Calculated properties

formula & space group & case & functional & remark & result \\
\hline
clean Si(001)-2×1 terminated by a monolayer of As & - & neutral P atom on Si's site, 2.36 nm² cell & RPBE//r2SCAN+rVV10 & r2SCAN+rVV10 missed its lab check & ΔE(9→2), negative when favorable 0.31 eV; segregation energy from the ninth to the third atomic layer (between the dimer rows), negative if favourable 0.28 eV; segregation energy from the ninth to the third atomic layer (under a dimer row), negative if favourable -0.09 eV; energy of the atom in the fourth layer between the dimer rows relative to the ninth layer 0.21 eV; E$_{seg}$, 9th → 4th layer, under a dimer row (negative if favorable) -0.02 eV; energy change on moving the atom from the ninth to the sixth layer 0.02 eV \\
ZnO & - & beryllium incorporated on the zinc sublattice (Be$_{Zn}$), neutral, 1e20 defects/cm³ & HSE06 (partly with r2SCAN force constants) + T-matrix and Boltzmann transport & the same calculation in r2SCAN missed its lab check & mean phonon-defect scattering rate at 1.5 THz (mass perturbation only) 0.50 ns⁻¹; mean phonon-defect scattering rate at 2 THz (mass perturbation only) 1.4 ns⁻¹; mean phonon-defect scattering rate at 3 THz (mass perturbation only) 8.6 ns⁻¹; mean phonon-defect scattering rate at 4 THz (mass perturbation only) 28 ns⁻¹ \\
antiparallel bilayer of PtS2 on H-MoTe2 midway between AbA BaC and AbA CbA stacking & - & sites lettered from the bottom, anions in capitals, strained to a common lattice & HSE06-D3(BJ) on r2SCAN+rVV10 geometries & not checked against measurements & electrostatic potential jump from the vacuum below to the vacuum above -169.1 mV \\
bare Mo(110) & - & reaction MoOCl4 → MoOCl3* + Cl* at a full inhibitor layer of butylphosphonic acid (bound by BuPO3H2 → PC4H10O3* + ½ H2; 5.9 per nm²), 1.54 nm² cell & rev-vdW-DF2//r2SCAN+rVV10 & not checked against measurements; from a constrained structure, not a true saddle; the adsorbed precursor is ionized, so this holds only at about one per cell & activation energy E$_a$ referenced to the adsorbed state 7.30 eV \\
reaction WCl$_6$* + Si* → WCl$_5$* + SiCl* on Si-terminated tetragonal WSi$_2$(112) & - & - & RPBE//rev-vdW-DF2 & this method puts whole depositions too far uphill & reaction energy with each species adsorbed separately -0.50 eV \\
gas-phase ligand exchange Ir(acac)(cod) + BH3 → IrH(cod) + BH2OC(CH3)(CHC(CH3)(O)) & - & acac: acetylacetonate, cod: 1,5-cyclooctadiene & transition-state theory with Eckart tunneling on r2SCAN-D4//ωB97X-D3(BJ) & not checked against measurements; overstated, as the saddle lies below the reactants; the pair may be trapped as a complex & log10 of the high-pressure-limit rate constant (cm³ molecule⁻¹ s⁻¹) at 100 °C -10.1; log10 of the high-pressure-limit rate constant (cm³ molecule⁻¹ s⁻¹) at 200 °C -9.6; log10 of the high-pressure-limit rate constant (cm³ molecule⁻¹ s⁻¹) at 300 °C -9.4; log10 of the high-pressure-limit rate constant (cm³ molecule⁻¹ s⁻¹) at 400 °C -9.5 \\
hydrolytic cleavage of the Si-Si bond of SiH$_2$F-SiH$_3$ in liquid water (cluster model for Si) & - & 3 further explicit waters, in pure water, associative path & r2SCAN-D4/SMD//B3LYP-D4 & this method missed its lab check; the vibrations don't confirm a saddle & Gibbs free energy barrier at 25 °C (largest rise from the reactants or any preceding minimum) 84.0 kJ mol⁻¹; log10(k$_{Eyring}$/s⁻¹) per bond at 25 °C in pure water -1.9 \\
loss of H⁻ from gaseous SbH$_3$⁻ to give SbH$_2$ & - & - & ωB97M-V//ωB97X-D3(BJ) & not checked against measurements; the ion is at best metastable & ΔE$_{diss}$(0 K) 1.36 eV \\
ZrNbP & Pnma & r2SCAN structure, axes b < a < c & PBEsol + Boltzmann transport with a constant mean free path & the same calculation in r2SCAN missed its lab check & 1/(e·abs(mean R$_H$)) at 295 K 1.52 ×10²² cm⁻³; Hall-effect mobility at 295 K per nm of carrier mean free path 2.26 cm²/(V s) \\
amorphous InGaZnO$_4$ (quenching rate = 270 K/ps) containing one interstitial O$_2$ molecule & - & at a site beside a void where it rests at charge 0 as a triplet O2 molecule, with O bonded to no metal, and O bonded to no metal & HISS & a learned potential made the glass; not checked against measurements, and a related check on crystals missed; one site in one model & (0/2−) transition level below the conduction band 1.03 eV; (0/1−) acceptor level below the conduction band 1.48 eV; (1−/2−) double acceptor level below the conduction band 0.58 eV \\
atomic Al adsorbed on Al/Ni-terminated NiAl(110) precovered with 12.8 Al per nm² & - & 0.94 nm² cell & rev-vdW-DF2 & this method missed its lab check on clean surfaces & formation energy relative to Al(s) 0.22 eV; E$_{ads}$ − E$_{ads}$(clean surface), positive if weaker 0.04 eV \\
amorphous oxide with a metal composition of In:Ga:Zn = 5:1:3 & - & O atom (bonded to 1 Ga and 2 Zn at 1.82 to 1.95 Å), defect-free, quenched sample 3 & r²SCAN & such values missed their lab check; a learned potential made the glass & ¹⁷O quadrupolar coupling constant C_Q -3.16 MHz; asymmetry η$_Q$ of the quadrupole coupling tensor 0.47 \\